Calculated properties

compound  case  theory  result
gas-phase protolysis TaH3Cp2 + CH3SH → TaH3(CH3S)Cp + CpH  -  ωB97X-D3(BJ)  d(Ta-C) for the reacting bond of reactant 1 2.38 angstrom; Mayer bond order of the first reactant's reacting tantalum–carbon bond 2.00; Ta Hirshfeld charge (first reactant) 0.25 e; separation between the H and S atoms of the second reactant's reacting bond 1.34 angstrom; Mayer bond order in reactant 2 of the H–S bond involved in the reaction 0.98
an intermediate of the gas-phase ligand exchange Ta(CH3)3Cl2 + Zn(C2H5)2 → Ta(C2H5)(CH3)2Cl2 + Zn(C2H5)(CH3)  singlet, with both the old and the new bonds, off the path  ωB97X-D3(BJ)  Ta-C bond length (bond that breaks during the reaction) 2.32 angstrom; Mayer bond order of the Ta–C bond broken in the reaction 0.76; Zn-C bond length (bond that breaks during the reaction) 2.42 angstrom; Mayer bond order of the Zn–C bond broken in the reaction 0.19; distance between the Ta and C atoms that become bonded in the reaction 2.21 angstrom; Mayer bond order (MBO) of the Ta–C bond created during the reaction 0.90